First-principles data

When a Ge substitutional on W in WO3 (tungsten(VI) oxide) (P2_1/c) is calculated with r2SCAN with HSE06 band edges (remark: a further charge may be stable), the q_max (stable charge states) is 3 e and the lowest stable charge state is -2 e.
When an O vacancy near the interface of SiO2 on the polar faces of GaN (0.7 Å deep in a-SiO2 on Ga-face GaN (0001), interface 1, 2 Ga + 1 Si neighbours) is calculated with DFT-HSE06 (remark: one site in one model; this method missed its lab check), the effective correlation energy U_eff at charge state +1 is -0.52 eV and the effective correlation energy U_eff at charge state 0 is 1.86 eV.